Calculated properties

compound & symmetry & method & optical dielectric constant (real part, 633 nm) & imaginary relative permittivity (2nk) at 633 nm \\
\hline
Ca$_5$Mg & P4/mmm & r²SCAN & -8.7 & 4.1 \\